Calculated properties

DD-PBE0 on HSE06 geometries gives the Al-vacancy pair (Al_Zn–V_In) in monoclinic GaInO4Zn [P2/m, no. 10] (Ga and Zn ordered in rows, charge -1, spin 1/2, on the In site with 6 O at a mean 2.19 Å, about Cs symmetry, nucleus: Ga with 5 O at 1.87 to 2.17 Å, 3.7 Å from the atom with the most spin, mean of 2 alike) a nuclear quadrupole coupling constant (NQCC) of gallium-69 of 9.53 MHz and a ∫(ρ↑ − ρ↓) dV over the atom's Voronoi cell of -0.001 electrons.
rev-vdW-DF2 gives the band of the symmetric Ru-F stretch of F bonded to three Ru (one mode per cell) at the reacting site after the step MoF6 → MoF5* + F* on clean (0001) surface of ruthenium (1.0 nm² cell) (remark: the product may have lower forms) an average length of the bonds undergoing the stretching vibration of 2.256 Å.
DFT (r2SCAN) predicts that interstitial H in a stack of amorphous HfO2 between W(110) electrodes with 6.2 more O per nm² (7.9 Å from the electrode's outer plane at interface 1, in the amorphous HfO2, 8.8×10¹³ per cm²) (remark: one site in one model; includes a wider rearrangement of the stack; only one void was searched; not checked against measurements) has a defect formation energy at the electrode Fermi level, referenced to H2 molecules of -0.69 eV.
r2SCAN+rVV10 predicts that TaCl5 on the hydroxylated (111) surface of cubic bixbyite Y2O3, 3.1 bridging OH nm⁻² (coverage 0.52 per nm², intact) (remark: at best metastable, as a reacted form is lower in r2SCAN+rVV10; a bond of the surface opens) has a net Bader charge of the adsorbate of -0.51 e and a shift in the local vacuum level above the surface upon adsorption of 1.24 eV.
TASK on r2SCAN geometries gives Al-substituted ZnO (P63mc, Zn-site dopant fraction 1.39%, dopant density 5.9×10²⁰ cm⁻³) (periodic array of neutral dopants, at the undoped r2SCAN lattice, no spin-orbit coupling) (remark: the same calculation in HSE06 missed its lab check) a calculated band gap change of the undoped host at the same electron concentration in a jellium background of -0.029 eV, an optical band gap widening (undoped host, same electron concentration, jellium background) of 0.857 eV, a Drude effective mass of the pure host with as many conduction electrons on a homogeneous positive background of 0.397 m₀ and an intraband plasma frequency of the pure host at equal electron doping with a homogeneous neutralizing background of 1.43 eV.
r2SCAN-D4//ωB97X-D3(BJ) predicts that an intermediate in the gas-phase ligand-exchange reaction BBr3 + AlCl3 → BBr2Cl + AlBrCl2 (singlet, with both the old and the new bonds) (remark: not checked against measurements) has a relative enthalpy at 298 K (vs. separated reactants) of -30.1 kJ/mol.
B2GP-PLYP-D3(BJ)//ωB97X-D3(BJ) predicts that gaseous LaFCl2 (name: dichlorofluorolanthanum) (remark: not checked against measurements) has an adiabatic ionisation energy of 9.99 eV, a vertical electron affinity (VEA) of 1.17 eV, an electron affinity (adiabatic) of 1.23 eV and a vertical detachment energy (VDE) of the anion of 1.39 eV.
HSE06 on r2SCAN+rVV10 geometries gives a free-standing (011) film of 8 cation layers cut from monoclinic (P21/c) HfO2 (at -1.5% biaxial strain, bare) (remark: not checked against measurements) a surface energy σ (mean of both faces, relative to the equally strained crystal) of 1.64 J m-2, an energy relative to the unstrained bulk monoclinic (P21/c) phase of 487.8 meV per cation, an E_bulk(parent crystal, same strain) − E_bulk(monoclinic P21/c, unstrained) of 24.1 meV per cation and an abs. face-to-face vacuum-level offset of 0.00 eV.
HSE06//r2SCAN+rVV10 gives α-cristobalite SiO2(101) carrying 4.9 Q3 silanols per nm², with 2.5 OH per nm² exchanged for Cl (1.63 nm² cell) a shift of the vacuum level from the unmodified surface, relative to the potential deep in the slab of 0.39 eV.
r2SCAN on r2SCAN+rVV10 geometries predicts that an unsupported (100) nanosheet comprising 8 cationic layers of orthorhombic Pca21-ZrO2 (polar axis c, bare) (remark: not checked against measurements) has a surface energy σ (mean of both faces) of 1.51 J m-2, an energy with respect to the bulk monoclinic (P21/c) phase of 353.5 meV per cation, a bulk energy difference ΔE, parent phase minus monoclinic (P21/c) phase of 50.0 meV per cation and an abs. face-to-face vacuum-level offset of 0.00 eV.
RPBE predicts that the Ru-vacancy pair (Ru_Co–V_Co) in fluorite-type CoSi2 (in the lowest form on its migration path) (remark: a rival form or path lies close; not checked against measurements) has a trace of the relaxation volume tensor of 0.7 Å3.
HSE06 on r2SCAN geometries predicts that N substituting for P at the (110) antiphase boundary in cubic InP [F-43m, no. 216] (after sliding sideways from the ideal structure, charge 0) (remark: not checked against measurements; the reference site may not be converged) has an E_seg at the site nearest the fault plane, negative for binding of 0.084 eV and an E_seg at the most stable site near the fault, negative for binding of -0.180 eV.
hybrid DFT (HSE06) gives an O vacancy with added 2 H near the interface of amorphous SiO2 on amorphous InGaZnO4 (model 2) (1.8 Å into the amorphous SiO2 from interface 2) (remark: one site in one model; the passivant doesn't stay bonded at the defect; its depth differs with its charge; not checked against measurements) a binding energy of 2 H relative to free atoms (positive = bound), with the Fermi level at the valence band maximum of amorphous InGaZnO4 of 9.65 eV and a binding energy of 2 H relative to free atoms (positive = bound), with the Fermi level at midgap of amorphous InGaZnO4 of 7.03 eV.
RPA@PBEsol//r2SCAN+rVV10 predicts that HCl adsorbed on Si(111), with one OH on each top Si atom (coverage 0.87 per nm², intact) (remark: not checked against measurements; partly dissociated, with a bond stretched by over 18%; an idealized termination) has a binding energy to the surface (negative if bound) of -0.23 eV.
RPBE at r2SCAN's lattice gives N on Si's site in beta-Si3N4 [P63/m] (charge 0, C1 symmetry, local vibrational mode: the 2nd highest of 3 found about its light atoms, in a phonon gap) (remark: its lab check passed, but had no case like this; further local modes may be missing) a harmonic vibrational frequency of 790 1/cm.
B2GP-PLYP-D3(BJ)//ωB97X-D3(BJ) predicts that the gas-phase electron-impact dissociative ionization Nb(O)H2 + e⁻ → NbH2⁺ (rearranged) + O + 2e⁻ (remark: not checked against measurements) has a 0 K thermochemical threshold energy of 15.02 eV.
ωB97M-V//ωB97X-D3(BJ) predicts that the gas-phase dissociation GaMe(CF3)⁻ → Ga(CF3)⁻ + CH3 (remark: not checked against measurements) has a dissociation energy D_0 of 2.60 eV.
HSE06 on r2SCAN geometries gives bulk SiGe (F-43m) in which 3.7% of the germanium sites are occupied by indium (impurity density 8.7×10²⁰ cm⁻³) (ordered alloy, periodic array of neutral dopants, at the undoped r2SCAN lattice, no spin-orbit coupling) (remark: not checked against measurements) a depth of the Fermi level below the VBM (pristine host, same hole density, compensating jellium) of 0.334 eV.
HSE06 on r2SCAN geometries predicts that a Ga atom (bonded to 4 O; 2.44 Å from the defect) at interstitial H (charge +1; as a hydroxyl; nearest metals Ga at 2.4 Å, Ga at 2.4 Å, Ga at 2.7 Å, Ga at 2.7 Å and Ga at 2.7 Å) in Ga2O3 in the amorphous state (remark: such values missed their lab check; a learned potential made the glass; the sign means little, as η is near 1) has a ⁷¹Ga quadrupolar coupling constant C_Q of -9.7 MHz.
rev-vdW-DF2 gives CHC on O/Rh(111) at an O precoverage of 7.9 atoms/nm² (1.01 nm² cell) (remark: the layer rearranges into a higher form than its reference, and a lower one may exist; the search may have missed a lower arrangement of the layer) a net Bader charge of the adsorbate of -0.35 e, a ΔΦ_ads of -0.35 eV and a highest harmonic vibrational frequency of the adsorbate of 3150 1/cm.
r2SCAN+rVV10//rev-vdW-DF2 predicts that W(110) with adsorbed WOBr2 (remark: the same calculation in rev-vdW-DF2 missed its lab check; some starts fell apart, so it may be short-lived) has a ΔE_ads (negative for stable adsorption) of -5.64 eV and an E_f (vs. W(s), HBr(g), H2O(g), H2(g)) of -4.23 eV.
DFT (PBEsol) gives cubic Pt [Fm-3m, no. 225] (in shear on (001) along [110], other stresses relaxed) (remark: sensitive to the electronic smearing; past the first instability in r2SCAN) a true shear stress at a shear strain of 21% of 5.78 GPa.
optB88-vdW//r2SCAN+rVV10 predicts that the reaction Zr(NMe2)4 → Zr(NMe2)3* + NMe2* (Zr(NMe2)4 = tetrakis(dimethylamido)zirconium) on bare molybdenum(110) (1.12 nm² cell) (remark: r2SCAN+rVV10 missed its lab check on barriers; a higher saddle may lie on the way) has a saddle-point energy relative to the isolated reactants of -2.96 eV.
RPBE//rev-vdW-DF2 gives the reaction of Al(CH3CH(CH2)CH3)3F* with RuF4* to form Al(CH3CH(CH2)CH3)2F* and Ru(CH3CH(CH2)CH3)F4* on aluminum-terminated RuAl(100) (remark: the barrier may be too low, as DFT didn't follow the whole path) a ΔE‡ from the separately adsorbed reactants of 1.25 eV.